Simulation summary

We ran r2SCAN+rVV10 on the (101) surface of Ta4NiP (P4/mcc) (7.6 Å film) and found that its computed band-gap energy is 0.00 eV.
When a (010)-oriented surface of potassium hexafluoroarsenate (KAsF$_{6}$) (#12) (3.8-Å-thick slab) is calculated with hybrid DFT (HSE06), the computed band-gap energy is 8.60 eV.
We ran DFT (r2SCAN) on Pt2InGa3 (Pn-3m) and found that its computed band-gap energy is 0.00 eV.
When YCdGa (#63) is calculated with DFT (r2SCAN), the computed band-gap energy is 0.00 eV.
When a (100)-oriented surface of NbW$_{2}$Mo$_{4}$ (#69) (4.7-Å-thick slab) is calculated with hybrid DFT (HSE06), the computed band-gap energy is 0.00 eV.
We ran DFT (LDA) on a (010)-oriented surface of ScAsTe (#62) (5.8-Å-thick slab) and found that its computed band-gap energy is 0.00 eV.
When K2GeI4 (Fmmm) is calculated with DFT-PBEsol (remark: doubtful: it relaxed to a cell whose proportions differ from the given one's by over 8%), the computed band-gap energy is 0.81 eV.
We ran DFT-PBEsol on a (010)-oriented surface of Cs$_{2}$SrSn$_{2}$Se$_{4}$ (#12) (8.5-Å-thick slab) (remark: doubtful: the cells may differ in a second way, such as a distortion that only some of them made, so their differences needn't come from the stated change) and found that its computed band-gap energy is 1.32 eV.
When BaCaTe$_{4}$ (#125) is calculated with hybrid DFT (HSE06), the computed band-gap energy is 0.88 eV.
When Pb$_{2}$CdS$_{3}$ (#63) is calculated with DFT-PBEsol, the computed band-gap energy is 0.34 eV.
We ran optB88-vdW on the (100) surface of InGaAl2P4 (I-42m) (5.6 Å film) and found that its computed band-gap energy is 1.22 eV.
When a thin film exposing the (10$\bar{1}$0) face of YNb$_{2}$B$_{6}$ (~14 Å slab cut parallel to {11-20} of the hexagonal parent structure, with Ta occupying the outermost Nb sites) is calculated with HISS, the computed band-gap energy is 0.00 eV.
We ran r2SCAN+rVV10 on a (010)-oriented surface of Sc$_{3}$RhCo$_{2}$Ge$_{3}$ (#38) (16.6-Å-thick slab) and found that its computed band-gap energy is 0.00 eV.
We ran DFT-PBEsol on a (110)-oriented surface of Mg$_{3}$AuZn$_{2}$ (#123) (4.7-Å-thick slab) and found that its computed band-gap energy is 0.00 eV.
When a (311)-oriented surface of L12 Pt$_{3}$Al (5.8-Å-thick slab) is calculated with hybrid DFT (HSE06), the computed band-gap energy is 0.00 eV.
When a (001)-oriented surface of SnN$_{2}$ (#205) (5.1-Å-thick slab) is calculated with HSE12s, the computed band-gap energy is 1.18 eV.
We ran hybrid DFT (HSE06) on a thin film exposing the (001) face of MnNi$_{2}$ (slab thickness ca. 11 Å, Miller indices {100} referred to the underlying cubic lattice) and found that its computed band-gap energy is 0.00 eV.
We ran DFT-PBEsol on a thin film exposing the (110) face of MgTiZn$_{2}$ (around 9 angstroms thick, outermost magnesium swapped out for aluminum) and found that its computed band-gap energy is 0.00 eV.
We ran TM on the (10-11) surface of La2Pd6Sn (P-3m1) (7.7 Å film) and found that its computed band-gap energy is 0.00 eV.
When a (101)-oriented surface of Sc$_{4}$ZrAg$_{5}$ (#123) (9.9-Å-thick slab) is calculated with r2SCAN+SOC, the computed band-gap energy is 0.00 eV.
When a (100)-oriented surface of Ag$_{2}$Al (#129) (7.1-Å-thick slab) is calculated with DFT-PBEsol, the computed band-gap energy is 0.00 eV.
When Ag2Cu (Fmmm) is calculated with BEEF-vdW, the computed band-gap energy is 0.00 eV.
We ran rev-vdW-DF2 on a freestanding sheet of InGa$_{2}$TeSe$_{2}$ (#8) (2-layer slab) and found that its computed band-gap energy is 0.87 eV.
When Hf$_{3}$TaS$_{2}$Te$_{6}$ (#10) is calculated with HSE06+D3(BJ), the computed band-gap energy is 0.00 eV.
When a (100)-oriented surface of Sr$_{4}$Au$_{2}$N (#139) (12.6-Å-thick slab) is calculated with DFT (r2SCAN), the computed band-gap energy is 0.00 eV.
When a (010)-oriented surface of PdGa$_{3}$Sn (#11) (7.8-Å-thick slab) is calculated with DFT (r2SCAN), the computed band-gap energy is 0.00 eV.
When a (001)-oriented surface of Sr$_{5}$Ca$_{2}$ (#12) (9.1-Å-thick slab) is calculated with MGGAC, the computed band-gap energy is 0.00 eV.
When a (001)-oriented surface of gadolinium disulfide (GdS$_{2}$) (#14) (7.8-Å-thick slab) is calculated with HISS, the computed band-gap energy is 3.03 eV.
When a thin film exposing the (110) face of HfTiNbSn (around 12 angstroms thick, outermost tin swapped out for aluminum) is calculated with HSE12+SOC, the computed band-gap energy is 0.00 eV.
We ran HSE12 on a (001) film of ZrTiSn (about 8 Å thick (on the ordered crystal's own axes), with Si for the outermost Sn) and found that its computed band-gap energy is 0.00 eV.
We ran hybrid DFT (HSE06) on a (100)-oriented surface of RhPdGa (#107) (11.6-Å-thick slab) and found that its computed band-gap energy is 0.00 eV.
When a (10$\bar{1}$0)-oriented surface of Mg$_{3}$La$_{3}$PdIn$_{2}$ (#189) (13.2-Å-thick slab) is calculated with BEEF-vdW, the computed band-gap energy is 0.00 eV.